First-principles data

[r2SCAN] RbPS3 (Immm): volume = 28 Å^3/atom
[HSE06+D3(BJ)] MgSb2F8 (C2/m): calculated band gap = 6.2 eV